Calculated properties

When the reaction HCOOH* → HCO* + OH* on Ir(211) precovered with 1.8 CH2CHCH2 per nm² (1.09 nm² cell) is calculated with rev-vdW-DF2 (remark: this method missed its lab check on clean surfaces' barriers; any barrier to entering the layer is left out), the E_TS − E(gas-phase reactant) is -0.59 eV.
When the reaction CH3OH* → CH3* + OH* on Mo(110) precovered with 1.1 PhMe per nm² (1.75 nm² cell) is calculated with harmonic transition-state theory on rev-vdW-DF2 (remark: this method missed its lab check on clean surfaces' barriers; any barrier to entering the layer is left out), the common logarithm of the reaction probability per surface collision from the gas phase at 300 °C, layer blocking not included is -3.6.
We ran HSE on the V_In–S_P pair in indium monophosphide (charge 0, spin 1, about Cs symmetry, nucleus: P with 3 In at 2.52 to 2.53 Å, 3.99 Å from the atom with the most spin) (remark: the ground state is unsure; the isotropic part lacks core polarization) and found that its smallest-magnitude principal value of the ³¹P hyperfine tensor is 102 MHz, its ³¹P A-tensor principal component of second-largest magnitude is 103 MHz and its ³¹P HFC A_zz (principal value of largest magnitude) is 128 MHz.
We ran r2SCAN+rVV10 on rescaled rev-vdW-DF2 geometries on Br_Ru in RuAl(110) (Al/Ru-terminated, site depth 2.1 Å) (remark: the same calculation in rev-vdW-DF2 missed its lab check on pure metals; the slab may have a lower magnetic state) and found that its ΔE for host + HBr(g) → host with Br replacing one Ru + ½ H2(g) + Ru(s) is 3.53 eV and its energy of segregation from the corresponding site 4.2 Å deep to this site (negative if favorable) is -0.30 eV.